Within DFT (r2SCAN), Mg2Zr6CN7 in Fm-3m is found to have a photon-energy span of the optically clear window above the lowest-lying plasmon mode of 0.00 eV, a hyperbolic bandwidth of 0.00 eV, a chroma C* of 37, a CIE 1976 lightness (L*) of 47, an a* value of 36 and a colour coordinate b* of 8.